Q: What does PBEsol give for Nb2Ni in Fmmm?
A: The bulk modulus K is 198 GPa.

Task: estimate the HSE06 result for V2Cu3Pd3 in Fmmm, No. 69.
Answer: bulk modulus K 129 GPa

Task: estimate the MACE-MPA-0 (machine-learned potential) result for FePt3 in R-3m, No. 166 (in the unit cell of MoPt3).
Answer: bulk modulus K 197 GPa

Q: What does PET-OMat-S (machine-learned potential) give for Zr2CoRuSi2 in C2/m?
A: The bulk modulus K is 169 GPa.